Simulation summary

Compound & Symmetry & Theory & Remark & Highest phonon wavenumber at q = 0 (without LO–TO splitting) [cm⁻¹] \\
\hline
cubic cesium lead chloride & Pm-3m & PBEsol+SOC & without LO-TO splitting & 126 \\